Calculated properties

PBEsol on rescaled r2SCAN geometries run on rhodium monosilicide (RhSi) (P213, No. 198), isolated [100] nanowire with a diameter of 0.59 nm, made, 10 atoms/cell, cell formula Rh5Si5 (remark: partly reconstructed from the ideal cut) finished: density of states at the Fermi level = 0.101 states/(eV atom)
r²SCAN run on P63mc ZnO containing 1.2×10²¹ cm⁻³ of H_O substitutional defects (2.78% of O sites), periodic doping, neutral charge state, lattice vectors held at pristine r2SCAN values, 3m symmetry at the dopant, SOC off (remark: the same calculation in HSE06 missed its lab check; another form is close in energy, and other methods may prefer it) finished: optical effective mass along c (undoped host with as many electrons in rigid bands) = 0.457 m_e, optical effective mass perpendicular to c (undoped host with as many electrons in rigid bands) = 0.477 m_e
PBEsol ΔSCF on HSE06 geometries run on a-HfO2/a-InGa3Zn2O8 stack, O atom (bonded to 1 Ga at 1.84 Å, 2 Zn at 2.00 to 2.05 Å and 1 In at 2.16 Å; 3.6 Å into the amorphous InGa3Zn2O8 from the interface) in a stack (remark: atoms' shifts narrowly missed their lab check; one small model of the interface) finished: core-level O 1s binding-energy shift (relative to the mean line inside the amorphous InGa3Zn2O8) = -0.32 eV, initial-state part of the O 1s shift (relative to the mean line inside the amorphous InGa3Zn2O8) = -0.33 eV, final-state (screening) part of the O 1s shift (relative to the mean line inside the amorphous InGa3Zn2O8) = 0.01 eV
CCSD(T)//PBE0-D3(BJ) run on the gas-phase reaction SiI3OCH3 → SiHI3 + HCHO (remark: not checked against measurements) finished: reaction enthalpy at 298 K = 192.2 kJ/mol
PBEsol on r2SCAN geometries run on copper (Cu) (Fm-3m, No. 225), substitutional Au solute on the Cu site at a coherent (111) twin boundary (remark: not checked against measurements) finished: segregation energy (on the site nearest the fault plane, negative if bound) = -0.011 eV
optB88-vdW//rev-vdW-DF2 run on RuO2 adsorbed on Ru(0001) (remark: the same calculation in rev-vdW-DF2 missed its lab check) finished: adsorption energy (negative if bound) = -4.96 eV, formation energy (against Ru(s), H2O(g) and H2(g)) = 0.81 eV
r2SCAN+rVV10 run on HNMe2 adsorbed on amorphous Al2O3 with 7.2 OH per nm², non-dissociative adsorption, θ = 0.90 nm⁻² (remark: one small patch, and a learned potential made the glass; the surface is metastable, as it has a lower form) finished: shortest bond from adsorbate N to surface Al = 2.06 Å, largest change in C-N bond length on adsorption = 0.028 Å, largest change in C-H bond length on adsorption = -0.013 Å
r2SCAN-D4/SMD//B3LYP-D4 with no outer waters run on aqueous equilibrium [B(OH)4]⁻ + C3H4O4 ⇌ [B(C3H2O4)(OH)2]⁻ + 2 H2O, ligand, in any protonation state: malonate (remark: not checked against measurements, and ωB97M-V/SMD's mean absolute error on binding constants is 8.1 log units) finished: log10 of the equilibrium constant at 25 °C = 11.9